Calculated properties

| Formula | Case | Theory | Remark | Result |
|---|---|---|---|---|
| (0001)-oriented β-Si3N4 covered by OH and NH species at respective areal densities of 6.0 and 6.0 per nm² | etch step (*N)2Si(OH)2 + H2O(g) → (*N)Si(OH)3 + *NH (H2O breaking the Si-N back bond; once the site has reacted with 1 H2O; the site also has a dative bond to *NH2), simulation cell of 1.50 nm² | RPBE//r2SCAN+rVV10 | r2SCAN+rVV10 missed its lab check on barriers; a higher saddle may lie on the way; includes the relief of any strain from the step before; other bonds change too; the surface is metastable, as it has a lower form | reverse barrier 2.57 eV |
| (10-10) face of AlN with one F adsorbed on each topmost Al site and one H on each topmost N site | etch step *Al + *NH2 + HCl(g) → *Al-Cl + NH3(g) (HCl turning NH2 into NH3; once the site has reacted with 1 HCl), simulation cell of 0.93 nm² | r2SCAN+rVV10 | not checked against measurements; a higher saddle may lie on the way; includes the relief of any strain from the step before; the saddle covers only a later part of the step; the saddle covers only part of the step | reverse barrier (from an intermediate) 3.34 eV |
| Cl-terminated (-111) surface of monoclinic HfO2 with 9.2 Cl atoms per nm² | ligand transfer Cl* + HCOOH → HCOO* + HCl, which hands HCOO to a top Hf atom (originally bonded to 4 O and 3 Cl), surface area of 1.31 nm² per cell | rev-vdW-DF2//r2SCAN+rVV10 | r2SCAN+rVV10 missed its lab check on barriers; a far lower form of the product probably exists; a lower path may exist; includes the strain of a crowded layer | reverse barrier (from the adsorbed products) 0.30 eV |
| chlorinated rutile TiO2(110), with 2.6 terminal Cl and 2.6 bridging Cl per nm² | etch step *TiCl2 + HCl(g) → *TiCl2-Cl + H (on 1 O), where Cl is shared with Ti (HCl splitting its H-Cl bond), at a site where one Ti atom starts bonded to O at 1.83, O at 1.84, O at 1.96, O at 2.01, Cl at 2.47, Cl at 2.50 Å, 1.15 nm² cell | RPBE//r2SCAN+rVV10 | not checked against measurements; a higher saddle may lie on the way; includes the strain of a crowded layer; other bonds change too; sensitive to the slab's thickness; the product isn't quite the equation's; the saddle covers only a later part of the step; the saddle covers only part of the step | reverse barrier 0.64 eV |
| a Ge dangling bond (backed by two Si and one Ge) near the interface of SiO2 on relaxed Si0.5Ge0.5(001) | 0.9 Å into the Si0.5Ge0.5 from interface 1, total charge 0, reaction: Ge• + NH3 → Ge-NH2 + H | RPBE | one path at one site in one model; the bonds that change differ from those named; the released atom ends up bonded, not free; not checked against measurements | reverse barrier 0.03 eV |
| Cl/Si0.5Ge0.5(100)-(2×1) at a coverage of one Cl on each dimer atom | etch step (*Si)GeCl3 + *Si-Cl → *Si-*Si + GeCl4(g), where the two that stay were already bonded before the step (GeCl4 leaving, with a neighbour's Cl; once the site has reacted with 2 HCl), Ge site with initial Ge-Cl bond lengths of 2.15, 2.16 and 2.16 Å and Ge-Si of 2.45 Å, cleavage of the 2.45 Å bond, 1.22 nm² surface cell | rev-vdW-DF2//r2SCAN+rVV10 | r2SCAN+rVV10 missed its lab check on barriers; a higher saddle may lie on the way; includes the strain of a crowded layer; may include the relief of strain in an etched pit; one random arrangement of the alloy; the saddle covers only part of the step | reverse barrier (from the adsorbed products) 0.06 eV |